Crystal, Space group, Case, Method, Remark, Result
wurtzite aluminium nitride, -, "substitutional lithium impurity at the aluminum site, charge -1, spin 1/2, about C3v symmetry, nucleus: Al with 4 N at 1.85 to 1.91 Å, 4.92 Å from the atom with the most spin, mean of 3 alike", r²SCAN on HSE06 geometries, -, quadrupole coupling constant CQ(²⁷Al) -3.86 MHz; Voronoi atomic spin population ρ 0.003 electrons
F-covered Si(110) with one adatom bound to each topmost Si, -, "etch step (*Si)(*SiF)2SiF + F2(g) → (*Si)(*SiF)SiF2 + *SiF2 (F2 breaking the Si-Si chain bond), 1.25 nm² cell", transition-state theory on HSE06-D3(BJ)//r²SCAN+rVV10 with a ωB97M-V cluster correction, "r2SCAN+rVV10 missed its lab check on barriers; a lower path may exist; for an etchant aimed at that atom, though a free one may go elsewhere", log10 of the elementary-step rate per free surface site in s⁻¹ from the gas at p = 1 Torr and T = 25 °C -2.6; log10 of the elementary-step rate per free surface site in s⁻¹ from the gas at p = 1 Torr and T = 250 °C 0.0; log10 of the elementary-step rate per free surface site in s⁻¹ from the gas at p = 1 Torr and T = 600 °C 1.6
alpha-aluminum(III) oxide, -, "substitutional hafnium impurity at the aluminum site complexed with the aluminum vacancy, charge -2, atom: O with 2 Al at 1.75 to 1.85 Å and 1 Hf at 1.89 Å, 1.9 Å from the defect", PBEsol ΔSCF on r²SCAN geometries, such values missed their lab check, ΔBE(O 1s) vs. defect-free bulk -1.13 eV
β-Ga2O3, C2/m, "In on Ga's site next to Li on Ga's site, charge -1, spin 1/2, on the Ga site with 4 O at a mean 1.84 Å and the Ga site with 6 O at a mean 2.00 Å, about C1 symmetry", PBEsol on HSE06 geometries, -, total gallium spin population -0.01 electrons; total indium spin population 0.00 electrons; total lithium spin population 0.00 electrons; total oxygen spin population 1.01 electrons
diamond-cubic germanium, "Fd-3m, No. 227", "phosphorus on a lattice site complexed with phosphorus on a lattice site, net spin 1 μB at charge +1 and 0 μB at charge 0", DFT (r2SCAN), "the pair isn't bound at some charges; from an extrapolated curve; such barriers missed their lab check, and real ones can be far lower", classical barrier for electron capture at charge state +1 (configuration-coordinate diagram) 0.06 eV; classical hole capture barrier at charge 0 from the configuration coordinate diagram 0.01 eV
TS of the ligand exchange MoBr4(g) + SiH2I2(g) → MoBr3I(g) + SiH2BrI(g), -, triplet path, ωB97X-D3(BJ), -, absolute value of the imaginary frequency 92 1/cm; Hirshfeld charge of the first reactant fragment -0.09 e; fragment spin population of reactant 1 1.97
Ta at the Σ13 (320)[001] symmetric tilt grain boundary in fcc Cu, -, "substituting on the most open Cu site, one solute atom per 0.69 nm²", DFT (r2SCAN), this method missed its lab check, segregation energy relative to a substitutional site in bulk Cu (negative = favorable segregation) -0.80 eV
sublimation 1/2 In2(C12H27O4Si)2(Me)4(s) → InC14H33O4Si(g) (C12H27O4Si has SMILES CC(C)(C)O[Si]([O-])(OC(C)(C)C)OC(C)(C)C), -, "molecular crystal, space group Pnn2, 2 formula units per primitive cell, hypothetical packing copied from the Al analogue", PBE0-D4//rev-vdW-DF2, "the same calculation in rev-vdW-DF2 missed its lab check on differences between like compounds; the real compound may be bridged, and far less volatile", "static-lattice sublimation energy 155.6 kJ mol⁻¹; enthalpy of sublimation at 298 K, estimated as the static sublimation energy minus 2RT 150.6 kJ mol⁻¹"
gas-phase reaction RhF3 + H2 → RhHF2 + HF, -, -, CCSD(T)//PBE0-D3(BJ), not checked against measurements; the program warned about an electronic state; oxidative addition wasn't searched, "ΔH^‡ at 298 K for one step, referenced to isolated reactants 29.7 kJ mol⁻¹"
amorphous GeS2, -, "one H2O molecule, at one cell's bottleneck, centred 2.45 Å from the nearest atom of the undisturbed glass, closest contact H to S 2.22 Å", PBE0-D3(BJ) on r²SCAN+rVV10 geometries, not checked against measurements; a learned potential made the glass, "activation energy for permeation, from the gas phase to the top of the easiest path through the glass -0.13 eV; migration barrier from the lowest-energy site to the highest saddle point on the most favorable path through the glass 0.44 eV"
bare anatase TiO2(101), -, "F atom (bonded to Ti of the surface) of reacted ClF3 (split into ClF2 (on O) and F (on Ti)), coverage 0.86 per nm²", r²SCAN ΔSCF on r²SCAN+rVV10 geometries, not checked against measurements; other products may be lower, "F 1s chemical shift referenced to gas-phase ClF3, mean of 3 F bonded to Cl -3.78 eV; ΔBE_i(F 1s) vs. gas-phase ClF3 (F bonded to Cl), mean over 3 such atoms -1.83 eV; CLS_FS of F 1s with respect to F bonded to Cl in gaseous ClF3, a mean over 3 such atoms -1.95 eV"
the reaction Co(EtCp)2* → Co(EtCp)* + (EtCp)* on Si-terminated CoSi2(111) precovered with 6.1 Co per nm², -, 1.49 nm² cell, harmonic transition-state theory on optB88-vdW//rev-vdW-DF2, "the same calculation in rev-vdW-DF2 missed its lab check on clean surfaces' barriers; the path may rise further; only an estimate, as no saddle converged; may be too fast, as any rise to the separated fragments isn't counted", log10 k_fwd (s⁻¹) at 200 °C -0.3; log10 k_fwd (s⁻¹) at 300 °C 2.0; log10 k_fwd (s⁻¹) at 400 °C 3.6; log10 of the reactive sticking probability at 300 °C -0.1
amorphous ternary oxide containing gallium and zinc in a mole ratio of 1 to 1, -, "O atom (neighbours Ga at 1.93 Å (which has 4 O), Zn at 2.00 Å (4 O), Zn at 2.04 Å (4 O), Ga at 2.14 Å (4 O); 2.56 Å from the defect) at an O vacancy holding one H (charge +1; as H on metal; the missing O was bonded to 3 Ga; nearest metals Ga at 1.9 Å, Ga at 2.4 Å, Ga at 2.8 Å, Zn at 2.9 Å and Zn at 3.4 Å)", LAK on r²SCAN geometries, such values missed their lab check; a learned potential made the glass, ¹⁷O quadrupole coupling constant (C_Q) 1.79 MHz; quadrupolar asymmetry parameter ηQ 0.34
α-cristobalite SiO2(101) with 4.9 single Si-OH groups per nm², -, "reaction O-Sb(OEt)2* + Te(SiMe3)2 → O-Sb(OEt)(Te(SiMe3))* + SiMe3(OEt) (ligand swap with a co-reactant; following O-H* + Sb(OEt)3 → O-Sb(OEt)2* + EtOH; the grafted Sb is bonded to one O of the surface), 1.63 nm² cell", rev-vdW-DF2//r²SCAN+rVV10, not checked against measurements, "Ea from the adsorbed state 0.88 eV; apparent activation energy (TS relative to the separated reactants) 0.14 eV; Ea,rev (from adsorbed products) 0.80 eV"
"substrate-free TiO2 film (tetragonal rutile, P42/mnm) with (110) orientation and 6 layers of cations", -, "2×1 cell, bare, doped with 2 Lu for Ti and 1 O vacancy per 38 Å² cell, dopants in the second cation layer", r²SCAN on r²SCAN+rVV10 geometries, the same calculation in r2SCAN+rVV10 missed its lab check, "segregation energy of lutetium relative to the middle of the film, negative if favourable -0.475 eV per Lu"
amorphous In-Ga-Zn oxide (In:Ga:Zn = 2:1:3), -, "Ga atom (bonded to 4 O; to 5 O without the defect; 2.32 Å from the defect) at an O vacancy (charge 0; the missing O was bonded to 1 In, 1 Ga and 2 Zn; nearest metals Zn at 1.6 Å, Zn at 1.6 Å, In at 2.0 Å, Ga at 2.3 Å and Zn at 3.3 Å)", HSE06 on r²SCAN geometries, such values missed their lab check; a learned potential made the glass, ⁷¹Ga quadrupolar coupling constant C_Q -24.4 MHz